First-principles data

| crystal | symmetry | theory | formation energy [eV per atom] |
|---|---|---|---|
| ordered MgTe0.75Se0.25 | P-4m2, No. 115 | HSE06+D3 | -1.1 |
| DAG (Dy3Al5O12) | - | HSEsol | -3.5 |